Crystal & Symmetry & Case & Functional & Remark & Result \\
\hline
A15 PdTi$_3$ & - & Hg substitutional on Pd, 1/8 substitution & r2SCAN meta-GGA & - & mean density of states in a window of roughly ±0.4 eV centred on E$_F$ 1.209 states/eV per atom \\
tetragonal palladium indium antimonide (Pd$_9$In$_2$Sb) & P4/mmm, No. 123 & neutral Pd vacancy (site 4 of 4), 24-site supercell & HSE06 hybrid DFT & - & mean density of states in a window of roughly ±0.4 eV centred on E$_F$ 0.339 states/eV per atom \\
monoclinic intermetallic Sc$_5$ZrRu$_6$ & C2/m, No. 12 & Ta substitutional on Sc (site 3 of 3), 1/10 substitution & DFT-LDA & - & mean density of states in a window of roughly ±0.4 eV centred on E$_F$ 0.731 states/eV per atom \\
trigonal SnGeSe$_3$ & P$\bar{3}$1m, No. 162 & Sb substitutional on Sn, 1/6 substitution & MS-B86bl & doubtful: the cells may differ in a second way, such as a distortion that only some of them made, so their differences needn't come from the stated change & mean density of states in a window of roughly ±0.4 eV centred on E$_F$ 0.290 states/eV per atom \\
monoclinic gallium aluminum oxide (Ga$_2$Al$_3$O$_8$) & C2/m, No. 12 & P substitutional on O (site 1 of 3), 1/16 substitution & HSE06 hybrid DFT & - & mean density of states in a window of roughly ±0.4 eV centred on E$_F$ 0.098 states/eV per atom \\
hexagonal Pd$_2$Si & - & Al substitutional on Pd (11-fold site), 5.56% Al-doped & r2SCAN meta-GGA & - & mean density of states in a window of roughly ±0.4 eV centred on E$_F$ 0.195 states/eV per atom \\
hexagonal intermetallic ScPtGa & P$\bar{6}$m2, No. 187 & neutral B in an interstitial position, 36-site supercell & TASK & doubtful: the cells may differ in a second way, such as a distortion that only some of them made, so their differences needn't come from the stated change & mean density of states in a window of roughly ±0.4 eV centred on E$_F$ 0.397 states/eV per atom \\
cubic intermetallic Nb$_2$MoRu & Fm$\bar{3}$m, No. 225 & - & HISS & - & mean density of states in a window of roughly ±0.4 eV centred on E$_F$ 0.254 states/eV per atom \\
tetragonal intermetallic Y$_2$AuCu$_4$Ga$_3$ & P$\bar{4}$m2, No. 115 & neutral Ga vacancy (5-fold site), 30-site supercell & HSE06 hybrid DFT & - & mean density of states in a window of roughly ±0.4 eV centred on E$_F$ 0.429 states/eV per atom \\
Ni3C & R-3c & Si substituting for C, 1 in 8 & HSEsol & - & mean density of states in a window of roughly ±0.4 eV centred on E$_F$ 0.326 states/eV per atom \\
tetragonal RuLaBa$_2$S$_5$O & I4mm, No. 107 & - & r²SCAN+D3(BJ)-ATM & not the ground state & mean density of states in a window of roughly ±0.4 eV centred on E$_F$ 0.400 states/eV per atom; degree of spin polarisation around E$_F$ -17.98 %; largest local spin magnetic moment μ$_{spin}$ 1.490 μ_B \\
Y3Ru3Zn8 & C2/m & - & optB88-vdW & - & mean density of states in a window of roughly ±0.4 eV centred on E$_F$ 0.620 states/eV per atom \\
orthorhombic silver bismuth selenide (Ag$_3$BiSe$_4$) & Pmn2$_1$, No. 31 & As substitutional on Se (site 1 of 3), 1/16 substitution & r2SCAN meta-GGA & - & mean density of states in a window of roughly ±0.4 eV centred on E$_F$ 0.548 states/eV per atom \\
trigonal intermetallic PtCu$_2$Al$_2$ & P3m1, No. 156 & neutral Pt vacancy, 30-site supercell & r²SCAN-L & - & mean density of states in a window of roughly ±0.4 eV centred on E$_F$ 0.363 states/eV per atom \\
trigonal V$_3$Nb$_5$C$_3$N$_5$ & P3m1, No. 156 & - & HSE06 hybrid DFT & - & mean density of states in a window of roughly ±0.4 eV centred on E$_F$ 0.368 states/eV per atom; modulus of rigidity (Hill average) 203.5 GPa; modulus of elasticity (Hill average) 506.0 GPa; c$_{11}$ 598.0 GPa; c$_{12}$ 198.6 GPa; c$_{13}$ 127.5 GPa \\
AuCu7Sn8 & P-3m1 & - & optPBE-vdW & - & mean density of states in a window of roughly ±0.4 eV centred on E$_F$ 0.344 states/eV per atom \\
rhombohedral Sc$_8$Si$_3$Te$_4$Se & R$\bar{3}$m, No. 166 & neutral Te on the Si site, 32-site supercell & r2SCAN meta-GGA & - & mean density of states in a window of roughly ±0.4 eV centred on E$_F$ 0.403 states/eV per atom \\
Mg2Rh5B2Ge & P4/mbm & - & optB88-vdW & - & mean density of states in a window of roughly ±0.4 eV centred on E$_F$ 0.237 states/eV per atom \\
tetragonal intermetallic La$_2$CuZn$_4$Ga$_3$ & P$\bar{4}$m2, No. 115 & - & r2SCAN meta-GGA & - & mean density of states in a window of roughly ±0.4 eV centred on E$_F$ 0.435 states/eV per atom \\
tetragonal lead osmium oxide (PbOsO$_3$) & I4$_1$/amd, No. 141 & neutral Os interstitial, 40-site supercell & HSE06 hybrid DFT & - & mean density of states in a window of roughly ±0.4 eV centred on E$_F$ 0.399 states/eV per atom \\
rhombohedral Ti$_8$C$_4$N$_3$O & R$\bar{3}$m, No. 166 & neutral Ti vacancy (next to 3 C, 2 N and 1 O), 32-site supercell & DFT-LDA & - & mean density of states in a window of roughly ±0.4 eV centred on E$_F$ 0.287 states/eV per atom \\
tetragonal intermetallic Hf$_2$MoPd & P4/mmm, No. 123 & Pb substitutional on Mo, 1/8 substitution & MGGAC & - & mean density of states in a window of roughly ±0.4 eV centred on E$_F$ 0.649 states/eV per atom \\
monoclinic tungsten silicide (W$_5$Si$_3$) & C2/c, No. 15 & Hf substitutional on W (15-fold site), 1/20 substitution & DFT (PBEsol) & - & mean density of states in a window of roughly ±0.4 eV centred on E$_F$ 0.518 states/eV per atom \\
trigonal strontium manganese iron oxide (Sr$_3$Mn$_2$FeO$_9$) & P3m1, No. 156 & neutral Mn vacancy (site 1 of 2), 45-site supercell & DFT (PBEsol) & - & mean density of states in a window of roughly ±0.4 eV centred on E$_F$ 0.348 states/eV per atom; degree of spin polarisation around E$_F$ -26.67 %; total spin moment m$_s$ of the cell 6.996 μ_B; largest local spin magnetic moment μ$_{spin}$ 2.333 μ_B \\